Compound & Space group & Functional & Remark & Result \\
\hline
tetragonal YMn2Sn2 & I4/mmm & r²SCAN & not the ground state & mass density 6.424 g/cm3; average nearest-neighbor distance ⟨dNN⟩ 2.838 angstrom; a-axis length 4.314 angstrom; length of lattice vector c 12.12 angstrom; mean bond length between the Sn site and its 5 nearest neighbours 2.723 angstrom \\
monoclinic Li4AgAu3S4 & C2/m & SevenNet-l3i5 (machine-learned potential) & - & E_f -0.73 eV per atom \\
hexagonal TiIrGe & P6_3/mmc & SCAN+rVV10 & - & average volume per atom 14.5 A^3/atom \\
HfZrS2Te2 & P-3m1 & LDA & - & mean density of states in a window of roughly ±0.2 eV centred on EF 0.310 states/eV per atom \\